Formula & System & Theory & Remark & Result \\
\hline
the reaction cyclo[CCCH2CH2CH(O)CCHCH]* → CHCHCCH(O)CH2CH2CC* on Ir(100) & - & harmonic transition-state theory on RPBE//rev-vdW-DF2 & - & decadic logarithm of the forward rate coefficient in s⁻¹ at 200 °C 5.1; decadic logarithm of the forward rate coefficient in s⁻¹ at 300 °C 6.6; decadic logarithm of the forward rate coefficient in s⁻¹ at 400 °C 7.6; log10 of the reverse rate constant in s⁻¹ at 300 °C -1.6 \\
reaction Ru(Me-amd)2(CO)2* → Ru(Me-amd)2(CO)* + CO* on Ru(10-15) precovered with 5.9 CH3 per nm² & 1.69 nm² cell, Me-amd: N,N'-dimethylacetamidinate & harmonic transition-state theory on r²SCAN+rVV10//rev-vdW-DF2 & the same calculation in rev-vdW-DF2 missed its lab check on clean surfaces' barriers; the layer rearranges into a higher form than its reference, and a lower one may exist; the saddle has no imaginary mode on a rigid slab; the search may have missed a lower arrangement of the layer; may be too fast, as any rise to the separated fragments isn't counted & decadic logarithm of the forward rate coefficient in s⁻¹ at 200 °C 7.2; decadic logarithm of the forward rate coefficient in s⁻¹ at 300 °C 8.2; decadic logarithm of the forward rate coefficient in s⁻¹ at 400 °C 8.9 \\